{"formula": "Al3IrTi", "sg": "Pm-3m", "case": "H_i[0] defect, 30-atom supercell", "xc": "MGGAC", "DOS near EF (about ±0.4 eV) [states/eV per atom]": 0.564, "spin polarization near the Fermi level [%]": 61.66, "total spin moment per cell [Bohr magnetons]": 7.013, "highest spin magnetic moment among all atomic sites [Bohr magnetons]": 0.910}
{"formula": "Ta2Pt9Al", "sg": "P4/mmm", "case": "Nb substituting for Ta, 1 in 4", "xc": "WC", "DOS near EF (about ±0.4 eV) [states/eV per atom]": 0.663}
{"formula": "HfPt4S2Se8", "sg": "Cm", "xc": "rVV10", "DOS near EF (about ±0.4 eV) [states/eV per atom]": 0.211}
{"formula": "stannite CoCu2GeS4", "case": "Ag_Cu defect, 1-in-8 replacement", "xc": "PBEsol", "remark": "not the ground state; doubtful: the moment doesn't fit the electron count, so bands are partly filled on this k-mesh", "DOS near EF (about ±0.4 eV) [states/eV per atom]": 0.485, "spin polarization near the Fermi level [%]": -42.08, "total spin moment per cell [Bohr magnetons]": 10.7, "highest spin magnetic moment among all atomic sites [Bohr magnetons]": 1.833}
{"formula": "ordered Mo0.5W0.5Ru2Ni2", "sg": "Amm2", "xc": "rev-vdW-DF2", "DOS near EF (about ±0.4 eV) [states/eV per atom]": 1.246}
{"formula": "Sc6InGa", "sg": "P4/mmm", "xc": "r2SCAN+SOC", "DOS near EF (about ±0.4 eV) [states/eV per atom]": 1.362}
{"formula": "alpha-Ti", "case": "Sr_Ti defect, 2.08% Sr doping", "xc": "HSEsol", "DOS near EF (about ±0.4 eV) [states/eV per atom]": 0.681}
{"formula": "In2SnZr5", "sg": "I4/mcm", "xc": "PBEsol", "DOS near EF (about ±0.4 eV) [states/eV per atom]": 1.138}
{"formula": "CoH6LaSr", "sg": "F-43m", "case": "Fe_Co defect, 1-in-8 replacement", "xc": "HISS", "DOS near EF (about ±0.4 eV) [states/eV per atom]": 0.121, "spin polarization near the Fermi level [%]": 37.38, "total spin moment per cell [Bohr magnetons]": 14.58, "highest spin magnetic moment among all atomic sites [Bohr magnetons]": 1.671}
{"formula": "La2Pd4Sn3Ge", "sg": "C222", "case": "Zn substituting for Sn (4-fold site), 1 in 9", "xc": "r2SCAN", "DOS near EF (about ±0.4 eV) [states/eV per atom]": 0.542}
{"formula": "Cr3Se4", "sg": "P-1", "measured": "Cr3Se4 (C2/m): ordered moment 3 μB (for Cr, 4.2 K, Cr II site)", "xc": "vdW-DF", "DOS near EF (about ±0.4 eV) [states/eV per atom]": 0.353, "highest spin magnetic moment among all atomic sites [Bohr magnetons]": 3.522}
{"formula": "AlOSr3", "sg": "Pm-3m", "case": "V_Al[0] defect, 40-atom supercell", "xc": "mBEEF", "DOS near EF (about ±0.4 eV) [states/eV per atom]": 0.536}
{"formula": "Al3Pt2", "sg": "P-3m1", "case": "W_Al defect (11-fold site), 1-in-27 replacement", "xc": "mBEEF", "DOS near EF (about ±0.4 eV) [states/eV per atom]": 0.227}
{"formula": "V10CuAu", "sg": "C2/m", "xc": "HISS+SOC", "DOS near EF (about ±0.4 eV) [states/eV per atom]": 0.595}
{"formula": "CuPt6Sb", "sg": "Fm-3m", "case": "Ge_Sb defect, 1-in-4 replacement", "xc": "PBEsol", "DOS near EF (about ±0.4 eV) [states/eV per atom]": 0.745}
{"formula": "Ir", "sg": "I4/mmm", "xc": "r2SCAN+D3(BJ)-ATM+SOC", "DOS near EF (about ±0.4 eV) [states/eV per atom]": 0.908}